We ran PBE on MoN (molybdenum mononitride) in P6_3/mmc, No. 194 and found that its DOS(EF) is 0.358 states/eV per atom.

When TaPtS4 in P2/m (on the lattice of VPtS4) is calculated with LDA, the DOS(EF) is 0.676 states/eV per atom.

We ran PBE on FeB-type manganese monoboride in Pnma, No. 62 and found that its DOS(EF) is 0.545 states/eV per atom, its spin polarisation in the vicinity of the Fermi level is 34.80 % and its maximum atom-resolved spin moment is 1.859 μB.

When AuCuPd in P2/m, No. 10 (sheared by +2.4% between the [100] and [010] axes) is calculated with PBE, the DOS(EF) is 0.330 states/eV per atom.

When Ga4LaPt4Y in P4mm, No. 99 is calculated with PBE (remark: doubtful), the DOS(EF) is 0.654 states/eV per atom.

We ran PBE on ReS3SeSn in P3m1, No. 156 and found that its DOS(EF) is 0.405 states/eV per atom, its spin polarisation in the vicinity of the Fermi level is 66.16 % and its maximum atom-resolved spin moment is 0.812 μB.

We ran rev-vdW-DF2 on NbO6Pb2Sn in P4/mmm, No. 123 (at a pressure of 12 GPa) and found that its DOS(EF) is 0.625 states/eV per atom.

When AlLi2Pd in F-43m, No. 216 is calculated with PBE, the DOS(EF) is 0.378 states/eV per atom and the average vF is 8.371 10⁵ m/s.

When ordered Ga0.5In0.5N in P4/mmm, No. 123 (in the ScInN2 lattice) is calculated with WC, the DOS(EF) is 0.183 states/eV per atom and the average vF is 2.731 10⁵ m/s.

We ran rVV10 on BiPbPd in I4mm, No. 107 and found that its DOS(EF) is 0.415 states/eV per atom and its average vF is 8.711 10⁵ m/s.

When Zn2PI in P-6m2 (at 0.5 GPa) is calculated with r²SCAN, the DOS(EF) is 0.162 states/eV per atom and the average vF is 4.531 10⁵ m/s.

We ran PBEsol+D3(BJ) on AsPSiZn in R3m, No. 160 and found that its DOS(EF) is 0.278 states/eV per atom and its average vF is 4.513 10⁵ m/s.

We ran PBEsol on RuPdAl2 in P4/mmm (on the lattice of RuNiAl2) and found that its DOS(EF) is 0.194 states/eV per atom and its average vF is 8.081 10⁵ m/s.

We ran PBE on Mn3NiTe4 in C2/m, No. 12 and found that its DOS(EF) is 0.470 states/eV per atom, its spin polarisation in the vicinity of the Fermi level is 42.09 % and its maximum atom-resolved spin moment is 3.786 μB.

We ran r²SCAN on WC-type niobium nitride in P-6m2, No. 187 and found that its DOS(EF) is 0.086 states/eV per atom.

We ran PBEsol on CNbTa in P3m1, No. 156 (ε_biax = +3% in the (11-20) plane) and found that its DOS(EF) is 0.231 states/eV per atom, its total energy per atom referenced to zero strain is 36.31 meV atom⁻¹ and its half-trace of the in-plane stress tensor (compression negative) is 13.85 GPa.

We ran RPBE on Cu5NiSn2 in Amm2, No. 38 and found that its DOS(EF) is 0.383 states/eV per atom.

When MoNbS4 in P-6m2, No. 187 (ε_biax = +3% in the (0001) plane) is calculated with WC, the DOS(EF) is 0.481 states/eV per atom.

When FeMnPt6 in P4/mmm, No. 123 is calculated with PBEsol (remark: doubtful), the DOS(EF) is 0.760 states/eV per atom and the spin polarisation in the vicinity of the Fermi level is -0.61 %.

We ran r²SCAN on CaNb2O6Sr in P4/mmm, No. 123 and found that its DOS(EF) is 0.256 states/eV per atom.

We ran PBE on Mo (molybdenum) in Fm-3m, No. 225 and found that its DOS(EF) is 1.282 states/eV per atom, its average vF is 5.327 10⁵ m/s and its structural energy difference ΔE relative to the bcc phase is 428.4 meV atom⁻¹.

When rock-salt TiN in Fm-3m (+1% uniaxial strain along [001]) is calculated with LDA, the DOS(EF) is 0.395 states/eV per atom, the average vF is 7.500 10⁵ m/s, the total energy per atom referenced to zero strain is 1.869 meV atom⁻¹ and the uniaxial stress (tension positive) is 6.214 GPa.

When TiNbGeSi3 in C2 is calculated with r²SCAN, the DOS(EF) is 0.244 states/eV per atom.

We ran r²SCAN on γ′-CFe4 (ε_biax = +3% in the (001) plane) and found that its DOS(EF) is 0.403 states/eV per atom, its spin polarisation in the vicinity of the Fermi level is -40.91 % and its maximum atom-resolved spin moment is 3.143 μB.